Computed values

At the r²SCAN+rVV10 level, the dicalcium stannide (100)/distrontium silicide (100) interface shows a work of separation of 1.49 J m-2, a shortest distance across the interface of 3.13 angstrom and a dipole potential step across the interface of 0.745 eV.

According to r²SCAN+rVV10, the Rb2HgO2(001)/calcium sulfide (100) interface, coincidence cell 2 has a work of separation of 0.274 J m-2, a shortest distance across the interface of 2.25 angstrom and a dipole potential step across the interface of -1.54 eV.

According to r²SCAN+rVV10, the zirconium nitride (100)/Ag2BaS2(0001) interface (remark: this method failed a lab check: work of separation) has a work of separation of 1.00 J m-2.

According to r²SCAN+rVV10, the tungsten disilicide (110)/cobalt aluminide (110) interface has a work of separation of 4.28 J m-2, a shortest distance across the interface of 2.29 angstrom and a contact potential difference of -0.701 eV.